DFT results

formula & case & functional & nearest-neighbor distance averaged over all atoms [Å] & z_max − z_min of the atomic positions [Å] & lattice parameter a [Å] & average W-site bond length (6 nearest neighbors) [Å] \\
\hline
WSTe & sheet & PBEsol & 2.514 & 3.386 & 3.319 & 2.562 \\